| formula | case | functional | remark | result |
|---|---|---|---|---|
| amorphous InGaO_x (In/Ga = 3/1) | O vacancy with one H 3.4 Å away (charge 0; as H on metal; the missing O was bonded to 2 In and 1 Ga; the metals nearest to the vacant site are In at 2.0 Å, In at 2.1 Å, In at 3.4 Å, In at 3.5 Å and In at 3.7 Å) | LAK on r²SCAN geometries | not checked against measurements; a learned potential made the glass; this form is never the stable one in HSE06 | standard deviation of the whole ESR pattern from In, Ga and H hyperfine splittings 297.9 mT; standard deviation of the whole ESR pattern from In, Ga and H hyperfine splittings (without the nucleus that adds most) 147.5 mT; participation ratio of the spin (as a share of a cell of about 180 atoms) 0.039 |
| amorphous In-Ga-Zn oxide (In:Ga:Zn = 3:2:1) | O vacancy with one H 3.3 Å away (charge 0; as H on metal; the missing O was bonded to 1 Ga and 3 Zn; the metals nearest to the vacant site are Ga at 1.7 Å, In at 1.9 Å, Zn at 2.2 Å, Ga at 3.3 Å and In at 3.8 Å) | HSE06 on r²SCAN geometries | not checked against measurements; a learned potential made the glass; this form is never the stable one in HSE06 | standard deviation of the whole ESR pattern from In, Ga and H hyperfine splittings 175.1 mT; standard deviation of the whole ESR pattern from In, Ga and H hyperfine splittings (without the nucleus that adds most) 33.4 mT; participation ratio of the spin (as a share of a cell of about 170 atoms) 0.047 |
| amorphous In-Ga-Zn oxide (In:Ga:Zn = 5:1:6) | O vacancy with one H 2.7 Å away (charge 0; as H on metal; the missing O was bonded to 1 In and 3 Zn; the metals nearest to the vacant site are Zn at 1.9 Å, Zn at 2.0 Å, In at 2.2 Å, Zn at 2.2 Å and Zn at 3.1 Å) | r²SCAN | not checked against measurements; a learned potential made the glass; it may ionize in a larger cell; this form is never the stable one in HSE06 | standard deviation of the whole ESR pattern from In, Ga and H hyperfine splittings 47.0 mT; standard deviation of the whole ESR pattern from In, Ga and H hyperfine splittings (without the nucleus that adds most) 36.8 mT; participation ratio of the spin (as a share of a cell of about 160 atoms) 0.123 |
| amorphous InGaZnO₄ generated with a cooling rate of 3 K/ps | O vacancy with one H 4.1 Å away (charge 0; as H on metal; the missing O was bonded to 1 In, 1 Ga and 1 Zn; the metals nearest to the vacant site are In at 2.2 Å, Zn at 2.3 Å, In at 2.5 Å, Zn at 2.5 Å and Zn at 3.2 Å) | HSE06 on r²SCAN geometries | not checked against measurements; a learned potential made the glass; the structure isn't a minimum in HSE06; it may ionize in a larger cell; this form is never the stable one in HSE06 | standard deviation of the whole ESR pattern from In, Ga and H hyperfine splittings 265.5 mT; standard deviation of the whole ESR pattern from In, Ga and H hyperfine splittings (without the nucleus that adds most) 71.1 mT; participation ratio of the spin (as a share of a cell of about 170 atoms) 0.060 |
| amorphous In-Ga-Zn oxide (In:Ga:Zn = 10:1:1) | O vacancy holding one H (charge 0; as H on metal; the missing O was bonded to 2 In and 1 Ga; nearest metals Ga at 2.1 Å, In at 2.4 Å, In at 2.8 Å, In at 3.2 Å and In at 3.5 Å) | r²SCAN | not checked against measurements; a learned potential made the glass; it may ionize in a larger cell; this form is never the stable one in HSE06 | standard deviation of the whole ESR pattern from In, Ga and H hyperfine splittings 618.1 mT; standard deviation of the whole ESR pattern from In, Ga and H hyperfine splittings (without the nucleus that adds most) 30.2 mT; participation ratio of the spin (as a share of a cell of about 180 atoms) 0.033 |
| amorphous In-Ga-Zn oxide (In:Ga:Zn = 5:1:3) | O vacancy with one H 2.3 Å away (charge 0; as H on metal; the missing O was bonded to 3 In and 1 Zn; the metals nearest to the vacant site are In at 1.9 Å, In at 2.0 Å, In at 2.7 Å, Zn at 2.7 Å and In at 3.4 Å) | HSE06 on r²SCAN geometries | not checked against measurements; a learned potential made the glass; the structure isn't a minimum in HSE06; this form is never the stable one in HSE06 | standard deviation of the whole ESR pattern from In, Ga and H hyperfine splittings 209.2 mT; standard deviation of the whole ESR pattern from In, Ga and H hyperfine splittings (without the nucleus that adds most) 134.4 mT; participation ratio of the spin (as a share of a cell of about 170 atoms) 0.052 |
| amorphous Ga-Zn oxide (Ga:Zn = 5:1) | O vacancy (charge +1; the missing O was bonded to 3 Ga; nearest metals Ga at 1.5 Å, Ga at 1.7 Å, Ga at 3.0 Å, Ga at 3.2 Å and Ga at 3.6 Å) | HSE06 on r²SCAN geometries | not checked against measurements; a learned potential made the glass; this form is never the stable one in HSE06 | standard deviation of the whole ESR pattern from In, Ga and H hyperfine splittings 52.6 mT; standard deviation of the whole ESR pattern from In, Ga and H hyperfine splittings (without the nucleus that adds most) 30.6 mT; participation ratio of the spin (as a share of a cell of about 170 atoms) 0.042 |
| amorphous Ga-Zn oxide (Ga:Zn = 1:1) | O vacancy holding one H (charge 0; as H on metal; the missing O was bonded to 2 Ga and 2 Zn; nearest metals Ga at 1.7 Å, Ga at 1.9 Å, Zn at 2.2 Å, Zn at 2.4 Å and Zn at 3.5 Å) | HSE06 on r²SCAN geometries | not checked against measurements; a learned potential made the glass; this form is never the stable one in HSE06 | standard deviation of the whole ESR pattern from In, Ga and H hyperfine splittings 90.2 mT; standard deviation of the whole ESR pattern from In, Ga and H hyperfine splittings (without the nucleus that adds most) 12.1 mT; participation ratio of the spin (as a share of a cell of about 160 atoms) 0.040 |